{"formula": "CuPbAsO4(001)", "sg": "P-1, #2", "case": "film thickness 15.0 Å", "xc": "HISS+SOC", "electron affinity [eV]": 4.68}